Computed values

Within r2SCAN, of the electrons alone, at long wavelengths, thortveitite (scandium pyrosilicate) is found to have a refractive index anisotropy (Δn) of 0.077 and an index of refraction of 1.826. In the lab, Sc2Si2O7 (C2/m) shows a refractive index of 1.756 (thortveitite, single crystal, at 589 nm, least principal value). CaYO2(O2) [Cm] was studied in HSE06, on the structure from r2SCAN, of the electrons alone, at long wavelengths, where its refractive index anisotropy (Δn) equals 0.179 and its index of refraction equals 1.790. Cu3VO6 [Cmc21] was studied in HSE06, on the structure from r2SCAN, of the electrons alone, at long wavelengths, where its refractive index anisotropy (Δn) equals 0.497 and its index of refraction equals 2.192. Within r2SCAN, of the electrons alone, at long wavelengths, monazite-type thorium(IV) silicate is found to have a refractive index anisotropy (Δn) of 0.017 and an index of refraction of 1.946. Experiment gives it a refractive index of 1.9 (huttonite (monazite type), single crystal, at 589 nm, mean index, natural mineral). fergusonite-type samarium orthotantalate was studied in r2SCAN, of the electrons alone, at long wavelengths, where its refractive index anisotropy (Δn) equals 0.111 and its index of refraction equals 2.075. Gd2WO6 [P212121] was studied in HSE06, on the structure from r2SCAN, of the electrons alone, at long wavelengths, where its refractive index anisotropy (Δn) equals 0.029 and its index of refraction equals 2.041. Within r2SCAN, of the electrons alone, at long wavelengths, tetragonal barium molybdate(VI) is found to have a refractive index anisotropy (Δn) of 0.006 and an index of refraction of 1.838. scheelite-type barium tungsten oxide was studied in HSE06, of the electrons alone, at long wavelengths, where its refractive index anisotropy (Δn) equals 0.002 and its index of refraction equals 1.769. In the lab, BaWO4 (I41/a) shows a refractive index of 1.84 (tetragonal, at 1064 nm).